Simulation summary

We ran transition-state theory on r2SCAN+rVV10 on the reaction SiMe3(NHSiMe3) → C6H18NSi2* + H* (by C-H scission; SiMe3(NHSiMe3) = hexamethyldisilazane) on Cu(111) (clean surface) (10 Pa gas pressure, 0.88 nm² cell) (remark: this method missed its lab check on sticking probabilities; crowded by its periodic images) and found that its Arrhenius activation energy of the reaction from the adsorbed state (250 °C) is 1.13 eV, its log10 of the prefactor of the reaction from the adsorbed state in s⁻¹ (250 °C) is 11.5, its log10 of the rate constant of the reaction from the adsorbed state in s⁻¹ (250 °C) is 0.6, its log10 of the reverse rate constant in s⁻¹ (250 °C) is 4.6 and its log10 of the reaction probability per collision (250 °C) is -8.3.
We ran r2SCAN with half a core hole on an O atom (neighbours Ga at 1.88 Å (which has 4 O), In at 2.12 Å (5 O), In at 2.18 Å (5 O); 2.89 Å from the defect) at an O vacancy (charge +2; the missing O was bonded to 3 In; nearest metals In at 2.3 Å, In at 2.4 Å, In at 3.0 Å, Ga at 3.5 Å and In at 3.6 Å) in low-density a-InGaZnO₄ model with ρ = 5.53 g·cm⁻³ (remark: such values missed their lab check; a learned potential made the glass; includes a lasting rearrangement of the glass) and found that its shift of the onset of the O K-edge absorption (relative to the same atom without the defect) is -0.68 eV and its shift of the centroid of the O K-edge absorption (relative to the same atom without the defect) is -0.09 eV.
We ran DFT-LDA on a rutile cell of 8 TiO₂ formula units with 1 Ti replaced with Al and 1 H inserted interstitially (most energetically favorable configuration examined, (001) film with 0% biaxial misfit strain, symmetry P1) (remark: not checked against measurements) and found that its strain energy relative to the stress-free cell is 0.0 meV per formula unit and its mean in-plane stress (positive if tensile) is 0.0 GPa.
When an O vacancy defect adjacent to a Si vacancy defect in zircon-type HfSiO₄ (charge -3, spin 1/2, about Cs symmetry, nucleus: Si with 4 O at 1.63 Å, 2.93 Å from the atom with the most spin) is calculated with HSE06 hybrid DFT, the net spin on the atom (in its Voronoi cell) is 0.009 electrons, the net s spin on the atom (in its PAW sphere) is 0.005 electrons, the net p spin on the atom (in its PAW sphere) is 0.002 electrons and the net d spin on the atom (in its PAW sphere) is 0.002 electrons.